Calculated properties

With DFT-r2SCAN, we obtain for La$_4$CoInTe (Cmcm, no. 63) a distance between the nearest lanthanum and cobalt atoms of 2.50 Å, a distance between the nearest lanthanum and indium atoms of 3.25 Å and a distance between the nearest lanthanum and tellurium atoms of 3.36 Å.
With DFT-r2SCAN, we obtain for YTiSb (P4/nmm, no. 129) a distance between the nearest titanium and antimony atoms of 2.89 Å and a distance between the nearest yttrium and antimony atoms of 3.08 Å.
With DFT-r2SCAN, we obtain for Hf3V2Ga6 (Pmmn) a distance between the nearest vanadium and gallium atoms of 2.57 Å, a closest Ga–Ga contact distance of 2.59 Å and a distance between the nearest hafnium and gallium atoms of 2.75 Å.
With DFT-r2SCAN, we obtain for Ce2HfZrN4 (P2/m) a distance between the nearest hafnium and nitrogen atoms of 2.25 Å, a distance between the nearest zirconium and nitrogen atoms of 2.28 Å and a distance between the nearest cerium and nitrogen atoms of 2.51 Å.
With DFT-r2SCAN, we obtain for Y$_2$SnF$_8$ (C2/m, no. 12) a distance between the nearest yttrium and fluorine atoms of 2.25 Å and a distance between the nearest tin and fluorine atoms of 2.51 Å.
Calculations on C7H12O4 (C2) with r²SCAN+rVV10 yield a distance between the nearest hydrogen and oxygen atoms of 0.98 Å, a distance between the nearest carbon and hydrogen atoms of 1.09 Å and a distance between the nearest carbon and oxygen atoms of 1.22 Å.
With DFT-r2SCAN, we obtain for Ca$_4$N$_2$ClF (R-3m, no. 166) a distance between the nearest calcium and nitrogen atoms of 2.41 Å, a distance between the nearest calcium and fluorine atoms of 2.61 Å and a distance between the nearest calcium and chlorine atoms of 2.93 Å.
With DFT-r2SCAN, we obtain for Pd3AuSb8 (R-3) a distance between the nearest palladium and antimony atoms of 2.69 Å and a distance between the nearest gold and antimony atoms of 2.79 Å.
With DFT-r2SCAN, we obtain for NbV$_2$Ga$_3$ (Cmmm, no. 65) a closest V–V contact distance of 2.60 Å, a distance between the nearest vanadium and gallium atoms of 2.68 Å, a closest Ga–Ga contact distance of 2.70 Å and a distance between the nearest niobium and gallium atoms of 2.79 Å.
Calculations on Sr$_5$Cu$_2$Zn$_5$ (C2/m, no. 12) with DFT-r2SCAN yield a distance between the nearest copper and zinc atoms of 2.50 Å, a closest Zn–Zn contact distance of 2.98 Å, a distance between the nearest strontium and copper atoms of 3.19 Å and a distance between the nearest strontium and zinc atoms of 3.22 Å.
With DFT-r2SCAN, we obtain for Hf$_5$Si$_3$ (P6$_3$/mcm, no. 193) a distance between the nearest hafnium and silicon atoms of 2.70 Å and a closest Hf–Hf contact distance of 2.74 Å.
Calculations on Y$_3$Au$_5$Al$_6$ (Pmmn, no. 59) with DFT-r2SCAN yield a distance between the nearest gold and aluminum atoms of 2.57 Å and a distance between the nearest yttrium and gold atoms of 3.06 Å.
Calculations on K2Co3F8 (C2/m) with r²SCAN+U yield a distance between the nearest cobalt and fluorine atoms of 2.02 Å and a distance between the nearest potassium and fluorine atoms of 2.55 Å.
With r²SCAN+U, we obtain for Na$_2$Pu$_2$O$_7$ (C2/m, no. 12) a distance between the nearest plutonium and oxygen atoms of 1.82 Å and a distance between the nearest sodium and oxygen atoms of 2.28 Å.
Calculations on MgHf$_2$Ag (P4mm, no. 99) with DFT-r2SCAN yield a distance between the nearest magnesium and silver atoms of 2.84 Å, a distance between the nearest hafnium and silver atoms of 3.00 Å and a closest Hf–Hf contact distance of 3.05 Å.
Calculations on Sc$_6$IrAu$_5$ (Cmmm, no. 65) with DFT-r2SCAN yield a distance between the nearest scandium and iridium atoms of 2.83 Å and a distance between the nearest scandium and gold atoms of 2.87 Å.
With DFT-r2SCAN, we obtain for TlBaSrYCu2O7 (Pm) a distance between the nearest copper and oxygen atoms of 1.92 Å, a distance between the nearest thallium and oxygen atoms of 2.10 Å, a distance between the nearest yttrium and oxygen atoms of 2.39 Å, a distance between the nearest strontium and oxygen atoms of 2.47 Å and a distance between the nearest barium and oxygen atoms of 2.69 Å.
Calculations on MnPd$_8$Al$_2$ (C2/m, no. 12) with DFT-r2SCAN yield a distance between the nearest palladium and aluminum atoms of 2.49 Å and a distance between the nearest manganese and palladium atoms of 2.58 Å.
Calculations on BaGe$_2$Br$_6$ (C2/m, no. 12) with r²SCAN+rVV10 yield a distance between the nearest germanium and bromine atoms of 2.49 Å and a distance between the nearest barium and bromine atoms of 3.27 Å.
Calculations on NaLaP$_2$O$_7$ (Pnma, no. 62) with DFT-r2SCAN yield a distance between the nearest phosphorus and oxygen atoms of 1.51 Å, a distance between the nearest sodium and oxygen atoms of 2.29 Å and a distance between the nearest lanthanum and oxygen atoms of 2.40 Å.
With DFT-r2SCAN, we obtain for LaIrGa6 (P4/mmm) a closest Ga–Ga contact distance of 2.42 Å, a distance between the nearest iridium and gallium atoms of 2.55 Å and a distance between the nearest lanthanum and gallium atoms of 3.29 Å.
Calculations on C$_6$H$_5$Cu$_2$N$_5$ (P2$_1$/c, no. 14) with r²SCAN+rVV10 yield a distance between the nearest nitrogen and hydrogen atoms of 1.01 Å, a distance between the nearest carbon and hydrogen atoms of 1.08 Å, a distance between the nearest carbon and nitrogen atoms of 1.17 Å and a distance between the nearest copper and nitrogen atoms of 1.90 Å.
Calculations on Pd$_2$HfTe$_3$ (P2$_1$/m, no. 11) with r²SCAN+rVV10 yield a distance between the nearest palladium and tellurium atoms of 2.65 Å and a distance between the nearest hafnium and tellurium atoms of 2.84 Å.
Calculations on AgSn2Bi (P4/mmm) with r²SCAN+rVV10 yield a distance between the nearest silver and tin atoms of 3.04 Å and a closest Bi–Bi contact distance of 3.24 Å.